DFT results

r²SCAN+rVV10 run on Sr2AuP (strontium gold phosphide) [No. 11] finished: calculated band gap = 0.99 eV
r²SCAN+U+rVV10 run on CaMg14FeO16 (calcium magnesium iron oxide) [No. 47] finished: net moment = 0.00 μB/atom
RPBE run on dolerophanite (Cu2O(SO4)), (001) facet, slab: large (remark: relaxed again to a c axis 7% longer than its try's) finished: adsorption energy of H by RPBE = -1.02 eV
r²SCAN run on Li-Ag compound Li8Ag5 [No. 217] finished: bulk modulus = 37 GPa
r²SCAN run on SmMn6Ge6 (samarium manganese germanide) [No. 191] finished: density = 7.92 g/cm³, energy above competing phases = 65 meV/atom, states at Fermi level = 0.29 per eV per atom
HSE06, as a correction to r²SCAN+rVV10 run on (001)-oriented melilite-type Ba2CdGe2O7 surface (remark: about 2.8 eV more on a face of like energy; a learned potential puts a cut that couldn't be used 0.10 J/m² lower) finished: ionisation energy by HSE06 = 4.45 eV, electron affinity by HSE06 at the most stable face = -0.21 eV
r²SCAN+rVV10 run on CaAgSeF [No. 129] finished: volume = 18.1 Å³/atom
r²SCAN, from the Fermi surface run on Co2TiSi (cobalt titanium silicide) [No. 225] finished: mean plasma frequency = 2.99 eV